Simulation summary

According to rVV10, CSe2 (Pa-3) (at 1 GPa) has an enthalpy difference with respect to the R-3c structure of 1.190 meV atom⁻¹.